Simulation summary

- adsorbate-free (111) surface of CoSi2 with Si/Co/Si as its top three atomic layers, Se atom (bonded to 2 H, and to Co of the surface) of intact adsorbed H2Se, 0.91 nm⁻² coverage: r²SCAN on r²SCAN+rVV10 geometries (remark: at best metastable, as a reacted form is lower) Se Bader charge (ground state) 0.25 e, Bader atomic charge q(Se) in the core-hole final state, hole charge counted 0.14 e, Bader electron gain ΔN of the adsorbate in response to core ionization (overestimates the transferred charge) 0.75